First-principles data

Al5GaSb6 (Pm, #6); DFT (PBEsol); density 4.429 g/cm³; mean distance to the nearest neighbour 2.663 Å; lattice constant a 7.539 Å; lattice constant b 4.361 Å; lattice constant c 10.66 Å; β of the conventional cell 90.06 °
rock-salt LiCl (Fm-3m); r2SCAN meta-GGA; density 2.134 g/cm³; mean distance to the nearest neighbour 2.546 Å; lattice constant a 5.091 Å; mean distance from the Cl site to its 6 nearest neighbours 2.546 Å; vs observed: density 2.1 g/cm³ (given as relative density), a = 5.14 Å (rock-salt, 323 K, salt in PDMS foam, dry N2, partly dehydrated, in situ XRD)
Cu2MnN2 (P-3m1, #164); DFT (PBEsol); density 7.417 g/cm³; mean distance to the nearest neighbour 2.019 Å; lattice constant a 2.854 Å; lattice constant c 6.664 Å; mean distance from the Cu site to its 3 nearest neighbours 2.094 Å
AuBiIn (F-43m, #216); DFT (PBEsol); density 11.10 g/cm³; mean distance to the nearest neighbour 2.935 Å; lattice constant a 6.779 Å; mean distance from the Bi site to its 4 nearest neighbours 2.935 Å
ordered Ta0.5Nb0.5N (Fdd2, #43); DFT (PBEsol); density 12.00 g/cm³; mean distance to the nearest neighbour 2.187 Å; lattice constant a 10.23 Å; lattice constant b 11.07 Å; lattice constant c 5.904 Å
Ag3Co2Ru (P2/m, #10); DFT (PBEsol); density 10.60 g/cm³; mean distance to the nearest neighbour 2.594 Å; lattice constant a 4.800 Å; lattice constant b 2.679 Å; lattice constant c 6.619 Å; β of the conventional cell 93.47 °
Ge2Ta (I4/mmm, #139); DFT (PBEsol); density 11.37 g/cm³; mean distance to the nearest neighbour 2.750 Å; lattice constant a 3.360 Å; lattice constant c 8.445 Å; mean distance from the Ta site to its 10 nearest neighbours 2.768 Å; vs observed: Ge2Ta (CrSi2 type, P6222): density 11.392 g/cm³ (X-ray density)
ordered Zr0.5Ti0.5Se2 (Pmmn, #59); r2SCAN meta-GGA; density 4.719 g/cm³; mean distance to the nearest neighbour 2.548 Å; lattice constant a 3.697 Å; lattice constant b 5.229 Å; lattice constant c 16.57 Å; mean distance from the Se site to its 2 nearest neighbours 2.579 Å
defect chalcopyrite CdIn2Te4 (I-4, #82); DFT-LDA; density 6.063 g/cm³; mean distance to the nearest neighbour 2.786 Å; lattice constant a 6.161 Å; lattice constant c 12.30 Å; mean distance from the In site to its 4 nearest neighbours 2.790 Å; vs observed: density 5.9 g/cm³ (defect chalcopyrite), a = 6.205, c = 12.4 Å (thiogallate)
TaN (P63mc); r2SCAN meta-GGA; density 12.45 g/cm³; mean distance to the nearest neighbour 1.966 Å; lattice constant a 3.138 Å; lattice constant c 6.097 Å; mean distance from the Ta site to its 4 nearest neighbours 2.074 Å; vs observed: TaN (ε, hexagonal B35): density 14.3 g/cm³
PRu2 (Fm-3m, #225); DFT (PBEsol); density 9.362 g/cm³; mean distance to the nearest neighbour 2.377 Å; lattice constant a 5.489 Å; mean distance from the Ru site to its 4 nearest neighbours 2.377 Å; vs observed: PRu2 (Pnma): density 9.855 g/cm³ (x-ray)
Au2InYb (Fm-3m, #225); DFT (PBEsol); density 14.22 g/cm³; mean distance to the nearest neighbour 2.957 Å; lattice constant a 6.829 Å; mean distance from the Yb site to its 8 nearest neighbours 2.957 Å; vs observed: a = 6.86 Å (Heusler type, 298 K, cubic cell doubled relative to CsCl cell)